Calculations on a neutral vacant silicon site (site 4 of 10) in ordered Ge0.5Si6.5C in Cm (supercell size: 32 atoms, reference: pure elements) with vdW-DF-C09 (remark: doubtful: it includes the strain energy of another functional's geometry) yield a ΔEf of 0.92 eV. Calculations on a neutral vacant iron site in FePt4Ni3 in I4/mmm (supercell size: 32 atoms, reference: pure elements) with DFT-PBEsol yield a ΔEf of 1.83 eV. With DFT-PBEsol, we obtain for a neutral vacant zinc site (site 2 of 3) in Mg3Cd2Zn3S8 in Pm (supercell size: 32 atoms, reference: pure elements) (remark: doubtful: the cell, or its vacuum, may be too small for this result) a ΔEf of 3.46 eV. With DFT-HSE06, we obtain for a neutral vacant molybdenum site (site 3 of 4) in TaMo3 in P4/mmm (supercell size: 32 atoms, chemical potential limit: Mo-rich) (remark: doubtful: it includes the strain energy of another functional's geometry) a ΔEf of 4.84 eV. With PBEsol+D3(BJ), we obtain for a neutral vacant hydrogen site (2-fold site) in Ba2CdH6 in I4/mmm (supercell size: 36 atoms, reference: pure elements) (remark: doubtful: it includes the strain energy of another functional's geometry) a ΔEf of 0.93 eV. With DFT-r2SCAN, we obtain for a neutral oxygen self-interstitial in La3InO3 in C2/m (supercell size: 28 atoms, reference: pure elements) a ΔEf of -4.38 eV. Calculations on the neutral oxygen interstitial in In3GaAl4Sb8 in Pm (supercell size: 32 atoms, reference: pure elements) with DFT-HSE06 (remark: doubtful: it includes the strain energy of another functional's geometry) yield a ΔEf of -2.03 eV. With DFT-r2SCAN, we obtain for a neutral vacant magnesium site (next to 8 Mg) in D03 Mg3Y (supercell size: 32 atoms, chemical potential limit: Y-rich) (remark: doubtful) a ΔEf of 1.78 eV.